First-principles data

Formula, Symmetry, Theory, Largest atom-resolved magnetic moment [μB], μ_0M_s [T], Magnitude of the spin polarisation P at the Fermi energy [%], "Lowest energy among non-FM spin configurations, referenced to FM [meV per magnetic atom]"
Ti4Sb2O, "I4/mmm, tetragonal", DFT-r2SCAN, 0.86, 0.00, 0.00, -43